First-principles data

According to DFT-r2SCAN, B7Co4Nb3 [No. 63] has a magnetization of 0.12 T and a spin polarization at EF of -6 %. At the DFT-r2SCAN level, Ca4GaP [No. 123] shows a modulus of rigidity (G) of 22.7 GPa, a modulus of elasticity of 56.5 GPa, a Poisson's ratio of 0.24, a crystallographic density Dx of 2.43 g cm⁻³, a K of 36.5 GPa and a universal anisotropy of 0.85. According to r²SCAN+rVV10, BiInPo [No. 62] has a nearest-neighbour In–Bi distance of 2.91 Å and a nearest-neighbour In–Po distance of 2.93 Å. At the DFT-r2SCAN level, Cd3GeO5 [No. 129] shows a me* of 0.22 m0.